Computed values

Calculations on a C atom (bonded to H and 2 C, and to Cu of the surface; one of 2 alike) of intact adsorbed tricarbonyl(1,3-cyclohexadiene)ruthenium on bare Cu(111) (coverage 1.14 per nm²) with RPBE ΔSCF on r²SCAN+rVV10 geometries (remark: its lab check passed, but had no case like this; partly dissociated, with a bond stretched by over 18%; at best metastable, as a reacted form is lower) yield a binding energy of the C 1s photoemission line (zero at the Fermi level, calibrated using one measured line) of 283.74 eV.
Calculations on the complex formed by Ta incorporated on the Hf sublattice and Y incorporated on the Zr sublattice in ordered Hf0.5Zr0.5O2 (space group Pc) (polar orthorhombic phase, Hf and Zr in alternate (001) planes, charge -1, spin 1/2, about C1 symmetry, nucleus: Ta with 7 O at 1.95 to 2.29 Å, part of the defect and with the most spin) with r²SCAN on HSE06 geometries yield a N↑ − N↓ in the atom's Voronoi cell of 0.642 electrons.
Calculations on H2 on EtCp-precovered Ir(211) (2.2 EtCp/nm²) (surface cell area 1.82 nm²) with RPBE//rev-vdW-DF2 (remark: the same calculation in rev-vdW-DF2 missed its lab check on clean surfaces) yield an adsorption energy E_ads (negative = bound) of 0.04 eV.
Calculations on a shorted capacitor of wurtzite Al0.67Sc0.33N (0001) between Pt(111) electrodes (8 cation planes thick, ordered alloy with zigzag chains of the rarer cation, fcc Pt strained to fit the film, abrupt single-domain model, with Ti in place of the metal of the electrode's first plane at its top interface, polarized toward the top interface) with TASK on r²SCAN+rVV10 geometries (remark: the same calculation in HSE06 missed its lab check; an electrode reconstructed) yield an n-type Schottky barrier with polarisation pointing away from the interface of 2.18 eV, an electron Schottky barrier height with polarization pointing toward the interface of 1.22 eV, a depth of the valence-band maximum below the electrode Fermi level (P away from the interface) of 1.54 eV and a hole Schottky barrier height with polarization pointing toward the interface of 2.50 eV.
With r²SCAN, we obtain for Ru substituted on the Co site in the B20 CoSi(001)/O-terminated low-quartz SiO2(0001) coincidence interface (solute substitution for Co at a distance of 1.0 Å from the interface plane, one solute per 1.54 nm², 8:7 surface-cell coincidence, 0° rotation, strain on SiO2 2.9% and 1.8%) (remark: not checked against measurements; an idealized interface, with no sites tried inside the SiO2; the partner has distorted; r2SCAN probably overstates its magnetism; the host has moments that may be an artifact; the interface was relaxed in a higher electronic state) a ΔE_seg from a substitutional site in bulk CoSi (negative = attractive) of -0.64 eV.
With PBEsol on HSE06 geometries, we obtain for the complex formed by S incorporated on the O sublattice and a missing O atom in wurtzite zinc oxide (charge +1, spin 1/2, about Cs symmetry, nucleus: O with 4 Zn at 1.93 to 1.99 Å, 3.49 Å from the atom with the most spin, mean of 2 alike) (remark: this charge is never the stable one) a ¹⁷O Fermi contact term of -17.9 MHz, an axial component of the ¹⁷O hyperfine tensor, (A∥ − A_iso)/2 of -5.26 MHz, an electric quadrupole interaction constant eQV_zz/h of O-17 of -0.98 MHz and a N↑ − N↓ in the atom's Voronoi cell of 0.036 electrons.
Calculations on a surface O atom (bonded to H and Hf, and to Hf of the adsorbate; accepting an H bond from O, donating an H bond to O; 2.3 Å below the adsorbate-free surface's top heavy atom) beside the adsorbed product of the step O-H* + O-Hf(C5H5)(NMe2)2* → (O)2Hf(C5H5)(NMe2)* + HNMe2 (earlier: HfCp(NMe2)3 binds at O-H and loses NMe2 as HNMe2) on am-HfO2 with a surface OH concentration of 6.7 per nm² (adsorbed at an areal density of 0.84/nm²) with r²SCAN on r²SCAN+rVV10 geometries (remark: one small patch, and a learned potential made the glass; the product may have lower forms) yield a Bader charge on O in the ground state of -1.31 e and a Bader atomic charge q(O) in the core-hole final state, hole charge counted of -0.82 e.
Calculations on Si_1 on Al(110) with transition-state theory on r²SCAN+rVV10 (remark: this method missed its lab check on barriers) yield a single-path hopping rate in the most favorable direction at 25 °C of 0.073 s⁻¹, a single-path hopping rate in the most favorable direction at 100 °C of 43 s⁻¹, a single-path hopping rate in the most favorable direction at 250 °C of 60000 s⁻¹ and a single-path hopping rate in the most favorable direction at 400 °C of 3.4e+06 s⁻¹.
Calculations on a freestanding (001)-oriented antipolar Pbca HfO2 thin film with a thickness of 6 cation layers (10.0 × 5.2 × 5.0 Å indexing cell, bare, 1 Hf replaced by Al and 1 H in interstitial sites per 52 Å² cell, dopants in the top cation layer) with one-shot HSE06 on r²SCAN+rVV10 orbitals and geometries (remark: not checked against measurements) yield an energy of solution of aluminum from corundum and H2O, forming monoclinic HfO2 of -0.923 eV per Al.
Calculations on As on N's site next to Mg on Ga's site in wurtzite GaN (space group P63mc) (charge 0, spin 1/2, about C3v symmetry, nucleus: Ga with 4 N at 1.94 to 1.95 Å, 4.64 Å from the atom with the most spin, mean of 6 alike) with DD-PBE0 on HSE06 geometries (remark: the isotropic part lacks core polarization) yield a Fermi contact term for ⁶⁹Ga of -4.20 MHz and an axial hyperfine coupling constant b of ⁶⁹Ga (with A∥ = a + 2b) of 0.86 MHz.
Calculations on aqueous Si-O scission with HF2⁻ as the etching species (Si(OSiH3)(OH)2-OSiH3 cluster for SiO2) (2 extra explicit H2O, [etchant] = 1 M, associative pathway) with ωB97M-V/SMD//B3LYP-D4 (remark: this method missed its lab check) yield an E_elec(RC) rel. to isolated reactants of -51.6 kJ/mol, an electronic energy ΔE of the first TS (formation of the silicon-fluorine bond) with the isolated reactants as zero of -22.5 kJ/mol, a ΔE_elec of the first intermediate (adduct) vs. separated reactants of -41.3 kJ/mol, a TS2 electronic energy (H transfer, vs. free reactants) of -37.2 kJ/mol, a ΔEel(separated reactants → adduct IM2) of -35.8 kJ/mol and an electronic energy of the silicon–oxygen bond cleavage transition state (TS3) referenced to the infinitely separated reactants of -35.4 kJ/mol.
Calculations on the reactant complex of the gas-phase ligand exchange Mo(CH2CHCH2)Cp(CO)2 + Al(C2H5)3 → Mo(C2H5)Cp(CO)2 + Al(CH2CHCH2)(C2H5)2 (singlet) with PW6B95-D3(BJ)//ωB97X-D3(BJ) (remark: not checked against measurements) yield a H_rel (298 K, separated reactants as zero) of -36.5 kJ/mol.
With DD-r²SCAN, we obtain for Pd incorporated on the Ga sublattice in zinc-blende gallium phosphide (space group F-43m) (total magnetic moment 3 μB for q = 0 and 2 μB for q = -1) (remark: the spin is unsure; such values missed their lab check) a photoluminescence linewidth at 0 K for recombination of a conduction-band electron with the defect in charge state 0 of 0.13 eV and a PL FWHM (0 K, hole capture, initial charge -1) of 0.15 eV.
Calculations on an F atom (in C4F2; bonded to C; F-C 1.38 Å) of reacted hexafluorobutadiene (split into 4 × F (on Ta) and C4F2 (on Ta)) on clean Ta(110) surface (adsorbed at an areal density of 0.81/nm²) with RPBE ΔSCF on r²SCAN+rVV10 geometries (remark: not checked against measurements; other products may be lower) yield a ΔEB(F 1s) + Φ(adsorbate-free surface), relative to gaseous C4F6 F bonded to C at 1.31 Å of -4.65 eV.
Calculations on the reaction Ge-Se + HBr → Ge-Br + H-Se of one molecule with one Ge-Se bond in amorphous GeSe2 (at one 2.39 Å bond picked for a low transition state, with the attacked Ge bonded to 4 Se, and the leaving Se to 2 Ge at an angle of 103° to the bond, with the molecule beside it, before it reacts) with r²SCAN+rVV10 (remark: a learned potential made the glass) yield an attacked-Ge Bader charge of 0.95 e, a Bader charge q(Se) of the leaving atom of -0.51 e, a Bader charge q of the Br from the incoming molecule of -0.21 e and a Bader charge on the transferred H atom of 0.17 e.
With ωB97X-D3(BJ), we obtain for the product complex for the gas-phase protonolysis reaction RuF5 + H2O2 → Ru(OOH)F4 + HF (spin quartet) a ΔS(298 K, 1 bar) relative to separated reactants of -153.3 J/(mol K), a Hirshfeld fragment charge (first reactant) of -0.36 e and an integrated spin density on the atoms of reactant 1 of 2.06.
With HSE06, we obtain for a Co interstitial defect in ceria (cerium dioxide) (space group Fm-3m) a r_min(Co–O), charge state q = +4 of 1.85 angstrom, a r_min(Co–O), charge state q = +2 of 2.25 angstrom and a r_min(Co–O), charge state q = +1 of 2.15 angstrom.
With r²SCAN+rVV10, we obtain for Zn0.67Mg0.33O in the zinc blende structure with lithium occupying 4.17% of the cation sites and compensating vacancies at 2.08% of the oxygen sites (unstressed, disorder represented by a single Zn30Mg16Li2O47 quasirandom cell) (remark: the same calculation in HSE06 missed its lab check) a computed band gap (counting any defect levels) of 1.8 eV.
Calculations on Ni incorporated on the Nb sublattice in ferroelectric lithium niobate with r²SCAN (remark: this charge state isn't settled) yield a r_min(Ni–O), charge state q = -3 of 2.02 angstrom and a nickel displacement from the lattice site in the -3 charge state of 0.12 angstrom.
Calculations on an O atom (bonded to 1 In and 2 Ga; 2.62 Å from the defect) at interstitial H (charge -1; as a hydroxyl; nearest metals Ga at 2.6 Å, Ga at 2.6 Å, Ga at 2.7 Å, Ga at 2.8 Å and Ga at 3.0 Å) in In-Ga-O in the amorphous phase (In:Ga at. ratio 1:5) with HSE06 on r²SCAN geometries (remark: such values missed their lab check; a learned potential made the glass; metals trap two of the electrons, and in HSE06 such forms are almost never as stable as charge +1; includes a lasting rearrangement of the glass; the sign means little, as η is near 1) yield a ¹⁷O C_Q of 5.30 MHz.
Calculations on a surface N atom (bonded to 5 Ti, and to Si of the adsorbate; level with the adsorbate-free surface's top heavy atom) beside intact adsorbed SiH2 on pristine TiN(100) (adsorbed at an areal density of 0.86/nm²) with r²SCAN ΔSCF on r²SCAN+rVV10 geometries (remark: its lab check passed, but had no case like this) yield a binding energy of the N 1s photoemission line (zero at the Fermi level, calibrated using one measured line) of 397.53 eV, a N 1s binding energy shift relative to the substrate peak of 0.31 eV, an initial-state contribution to the N 1s core-level shift relative to the substrate peak of 0.16 eV and a relaxation contribution to the N 1s chemical shift with respect to the substrate peak of 0.15 eV.
With DLPNO-CCSD(T)/CBS//B3LYP-D4 plus ωB97M-V/SMD solvation, we obtain for aqueous acid attack by H3O⁺ on cluster-modeled SiCN (SiF3-N(CH3)2) with hydrolytic Si-N bond rupture (explicit solvation by 3 further H2O, 1 mol dm⁻³ etchant, associative mechanism as an alternative to the lowest route found) (remark: this method missed its lab check; ωB97M-V's Si-N barriers are far below those from measured etch rates) a ΔG‡ at 25 °C (maximum rise in G from the reactants or any prior minimum) of 58.8 kJ/mol.
Calculations on In2O3 (Ia-3) with Br on 1.04% of the O sites (4.8×10²⁰ cm⁻³) (periodic array of neutral dopants, at the undoped r2SCAN lattice, no spin-orbit coupling) with r²SCAN (remark: not checked against measurements) yield an electron Fermi energy (EF − Ec) with the donors replaced by host atoms and their electrons compensated by jellium of 0.846 eV.
With DD-PBE0 on HSE06 geometries, we obtain for the complex formed by Hf incorporated on the Al sublattice and Hf incorporated on the Al sublattice in 2H-aluminum nitride (charge -1, spin 1/2, about Cs symmetry, nucleus: Hf with 5 N at 2.04 to 2.93 Å, part of the defect and with the most spin, mean of 2 alike) a N↑ − N↓ in the atom's Voronoi cell of 0.249 electrons.
With RPBE on rescaled r²SCAN geometries (VASP), we obtain for Mg_Au at the (111) CTB in gold (space group Fm-3m) (with respect to the same site in the bulk) (remark: not checked against measurements) a relative energy of the site with local hexagonal stacking at a distance of 0.0 Å from the middle of the fault of -0.006 eV and a segregation energy in a cubic-stacked layer 2.4 Å from the fault centre of -0.007 eV.
Calculations on gallium incorporated at one Si lattice site 5.6 Å beneath the ZrSi2(021) surface (Si-terminated) (lattice constants c < a < b) with r²SCAN+rVV10 on rescaled rev-vdW-DF2 geometries (remark: the same calculation in rev-vdW-DF2 missed its lab check on pure metals) yield a reaction energy of Ga-for-Si substitution by GaH3 gas, with 3/2 H2(g) and solid Si as by-products of -1.35 eV.
Calculations on the removal of one surface atom as W(g) on initially clean W(110) after adsorption of 1.2 I atoms per nm² (0.85 nm² surface cell) with rev-vdW-DF2//r²SCAN+rVV10 (remark: not checked against measurements; an upper bound) yield a lowest removal energy found among the sites, with any ligands supplied by the surface of 10.05 eV.
Calculations on a Zn atom (bonded to 4 O; 3.05 Å from the defect) at an O vacancy holding one H (charge -1; as H on metal; the missing O was bonded to 2 In and 2 Zn; nearest metals In at 1.9 Å, Zn at 2.1 Å, Zn at 2.1 Å, In at 2.2 Å and Zn at 3.5 Å) in In-Zn-O in the amorphous phase (In:Zn at. ratio 1:2) with HSE06 on r²SCAN geometries (remark: such values missed their lab check; a learned potential made the glass; it may ionize in a larger cell; metals trap two of the electrons, and in HSE06 such forms are almost never as stable as charge +1) yield a ⁶⁷Zn quadrupole coupling C_Q (eQV_zz/h) of 24.9 MHz.
With CCSD(T)//ωB97X-D3(BJ), we obtain for the vapor-phase conversion of SnCl4 and SiF4 into SnCl3F and SiClF3 by exchange of ligands (remark: not checked against measurements) a ΔH of reaction at 298 K of 91.4 kJ/mol.
Calculations on an In atom (bonded to 6 O at 2.08 to 2.35 Å) in In-Ga-O in the amorphous phase (In:Ga at. ratio 3:1) (defect-free quenched configuration #5) with r²SCAN with semicore states (remark: such values missed their lab check, which had only other elements; a learned potential made the glass) yield a C_Q(¹¹⁵In) of -180 MHz.
Calculations on the dissociation of adsorbed NH3 into adsorbed NH2 and H on C6H6-precovered Mo(321) (1.2 C6H6 per nm²) (surface cell area 1.67 nm²) with rev-vdW-DF2 (remark: this method missed its lab check on clean surfaces' barriers; the clean surface's cell may differ in width) yield a coverage-induced shift of the transition-state energy from its clean-surface value, both relative to the gas phase of 0.06 eV.
Calculations on Pb incorporated on the Al sublattice in alpha-aluminum oxide (total magnetic moment 0 μB for q = +1 and 1 μB for q = 0) with DD-r²SCAN yield a ΔQ (+1/0) of 2.91 amu^½ Å and a maximum atomic displacement between charge states +1 and 0 of 0.17 angstrom.